First-principles data

We ran r2SCAN+rVV10 on FeTlAs (Cmme) and found that its net moment is 0.0 μB per atom. We ran r2SCAN+rVV10 on hexagonal Na2Se2 (P6_3/mmc) and found that its net moment is 0.0 μB per atom. We ran DFT (r2SCAN) on trigonal SrZrCl6 (P-31c) and found that its net moment is 0.0 μB per atom. When hexagonal NaZr2Zn6 (P6/mmm) is calculated with DFT (r2SCAN), the net moment is 0.0 μB per atom. When ZrNiAl (P-62m) is calculated with DFT (r2SCAN), the net moment is 0.0 μB per atom. We ran DFT (PBE) on cubic MgTaRu2 (Fm-3m) and found that its net moment is 0.0 μB per atom. We ran DFT (r2SCAN) on rhombohedral SrCoF6 (R-3) and found that its net moment is 0.1 μB per atom. When tetragonal BaPtSi3 (I4mm) is calculated with DFT (PBE), the net moment is 0.0 μB per atom. When tetragonal CrN (P4_2/mmc) is calculated with DFT (r2SCAN), the net moment is 0.0 μB per atom. We ran DFT (r2SCAN) on hexagonal Co3Ga (P6_3/mmc) and found that its net moment is 1.2 μB per atom. When trigonal YCr2O6 (P-31m) is calculated with r2SCAN+U, the net moment is 0.3 μB per atom. When Ho3W2B10 (P2/m) is calculated with DFT (PBE) (remark: 4f moments left out), the net moment is 0.0 μB per atom.